DFT results

We ran r2SCAN meta-GGA on MnFeCr10N12 (space group P4mm, #99) and found that its mean atomic volume is 8.9 A^3/atom.
We ran r2SCAN+rVV10 on LiAsTeO6 (space group R3) and found that its mean atomic volume is 9.8 A^3/atom.